Calculated properties

formula	symmetry	functional	near-Fermi-level density of states (DOS, window half-width ≈ 0.2 eV) [states/eV per atom]	spin polarization around the Fermi energy [%]	maximum local spin moment [μ_B]
Mg4CeNdSi4	I4/mmm	HISS	0.460	53.55	3.466